DFT results

pristine (100) facet of MgO, recoil ejection of O from the surface, kick along the outward normal to the O atom, which has 5 O-Mg bonds to the surface and is outermost, 1.41 nm² cell at 0 K | PBEsol on r2SCAN geometries (remark: not checked against measurements) | frozen-atom removal energy (to take neutral O far away with every atom frozen): 9.54 eV
rearranged form of amorphous InGaZnO4 with OH, after replacing 3.4 OH per nm² by Br, reaction OH(surface) + 1/2 Br2(g) → Br(surface) + 1/2 O2(g) + 1/2 H2(g), 1.16 nm² cell | rev-vdW-DF2//r2SCAN+rVV10 (remark: not checked against measurements; a rebuilt layer, which a real surface needn't reach; one patch of a glass that a learned potential made) | mean reaction energy (from zero up to this coverage): 1.22 eV
gas-phase dissociation H2NCH2CH2NH2⁺ → CH2NH2⁺ + CH2NH2, parent molecule: ethylenediamine | ωB97M-V//ωB97X-D3(BJ) (remark: not checked against measurements) | dissociation energy at 0 K: 1.36 eV
clean (001) surface of C54-type TiSi2, inhibitor layer of 3-hexyne (bound by hexyne → C6H9* + H*), 1.57 nm² cell, 0.6 molecules per nm² | r2SCAN+rVV10 (remark: the slab has a lower form) | fraction of the surface covered by the molecules' van der Waals spheres: 0.24 | diameter of the widest opening: 8.4 Å | mean height of the molecules' top atoms above the surface: 4.3 Å
gaseous RuFCl2⁺, triplet, cation of: dichlorofluororuthenium | B2GP-PLYP-D3(BJ)//ωB97X-D3(BJ) (remark: a ground state's spin is unsure) | electronic energy of the quintet relative to the triplet: 0.11 eV
an isolated pair of neutral Ni and Os atoms, lowest electronic state found, relative to the separate atoms | scalar-relativistic Hartree-Fock (remark: not checked against measurements; lacks spin-orbit coupling, which matters here) | interaction energy (1 Å apart): 145.3 eV | interaction energy (1.1 Å apart): 89.57 eV | interaction energy (1.2 Å apart): 56.71 eV | interaction energy (1.3 Å apart): 37.16 eV | interaction energy (1.4 Å apart): 25.30 eV | interaction energy (1.5 Å apart): 17.59 eV
HfZrO4 (Pc), C on O's site, polar orthorhombic phase, Hf and Zr in alternate (001) planes, charge +2, at a 4-fold site of O, C1 symmetry, atom: the defect's C, with 2 O, 1 Hf and 2 Zr as neighbours | r2SCAN meta-GGA | on-site force constant (stiffest axis, with all other atoms held): 27.0 eV/Å² | on-site force constant (middle axis, with all other atoms held): 22.4 eV/Å² | on-site force constant (softest axis, with all other atoms held): 10.7 eV/Å²
amorphous SiO2 surface bearing 4.1 OH groups per nm², reaction O-H* + HfCl4 → O-HfCl3* + HCl, 1.45 nm² cell, gas at 10 Pa | transition-state theory on optB88-vdW//r2SCAN+rVV10 (remark: r2SCAN+rVV10 missed its lab check on sticking probabilities; one patch of a glass that a learned potential made; the slab has a lower form) | log10 of the net rate per site in s⁻¹, ignoring competing reactions (150 °C): 4.2 | log10 of the net rate per site in s⁻¹, ignoring competing reactions (250 °C): 4.1 | log10 of the net rate per site in s⁻¹, ignoring competing reactions (350 °C): 4.0 | log10 of the net rate per site in s⁻¹, ignoring competing reactions (450 °C): 3.8
gas-phase ligand exchange Ti(N(CH3)2)4 + SiH2Cl2 → Ti(N(CH3)2)3Cl + SiH2ClN(CH3)2 | r2SCAN-D4//ωB97X-D3(BJ) (remark: not checked against measurements) | reaction enthalpy at 298 K: -88.2 kJ/mol
Nb-doped 2H-MoSe2 (P63/mmc) with 2% of Mo sites substituted (3.2×10²⁰ cm⁻³), bulk layered crystal, periodic array of neutral dopants, at the undoped r2SCAN+rVV10 lattice, no spin-orbit coupling | TASK on r2SCAN+rVV10 geometries (remark: not checked against measurements) | band velocity relative to the undoped band's (corrected for the array's band folding, at the Fermi surface): 0.97 | spectral weight kept by the unfolded band (at the Fermi surface): 82 % | share of the band on Nb (at the Fermi surface): 4.5 % | share of the band on the replaced atom before doping (at the Fermi surface): 1.4 %
model 2 of the a-SiO2/a-InGaZnO4 interface with a nearby oxygen vacancy, 0.5 Å into the amorphous InGaZnO4 from interface 1, total charge +2, reaction: H in the O vacancy + H on a nearby anion → the vacancy + H2 | HISS (remark: one path at one site in one model; an end point may not be fully relaxed; not checked against measurements) | reverse barrier: 0.88 eV
the gas-phase dissociative ionization e⁻ + TeCl(OMe) → Te(OMe) + Cl⁺ + 2 e⁻ | PBE0-D3(BJ)//ωB97X-D3(BJ) (remark: not checked against measurements) | thermochemical threshold energy at 0 K: 15.74 eV